First-principles data

When Ru thermal ALD process Ru3(CO)12/O2/CH3OH on Ru(0001) (doses: 10 Pa for 2 s then 100 Pa for 10 s then 100 Pa for 10 s, with 5 s purges) is calculated with a mean-field microkinetic model on optB88-vdW//rev-vdW-DF2 (worse than guessing on published processes) (remark: this model missed its lab check; the model has no sink for the precursor's carbon, so any that stays limits growth; unlimited, CVD-like growth from an endless supply of gas, with solid C favoured), the net Ru growth per cycle at 100 °C is 3.4 atoms/nm², the net Ru growth per cycle at 200 °C is 3200 atoms/nm², the net Ru growth per cycle at 300 °C is 250000 atoms/nm² and the net Ru growth per cycle at 400 °C is 140000 atoms/nm².